{"compound": "interstitial H near the interface of amorphous SiO2 on β-Ga2O3(010)", "system": "1.6 Å into the amorphous SiO2 from interface 2, bonded to 1 O at charge +1, bonded to 1 Ga at charge -1", "method": "r2SCAN", "remark": "one site in one model; a metastable level in HSE06; the H stays a proton, with its electrons on the stack's own atoms; its depth differs with its charge; the same calculation in HSE06 missed its lab check", "(0/-1) charge transition level above the VBM of β-Ga2O3 [eV]": 2.19}
{"compound": "interstitial H close to the a-Al2O3/(-201)-oriented β-Ga2O3 interface", "system": "0.2 Å into the β-Ga2O3 from interface 1, bonded to 1 O at charge +1, bonded to 3 Al at charge -1", "method": "HISS", "remark": "one site in one model; one charge is only metastable; includes a wider rearrangement of the stack; not converged with the cell's size; the same calculation in HSE06 missed its lab check", "(+1/0) charge transition level above the VBM of β-Ga2O3 [eV]": 6.62}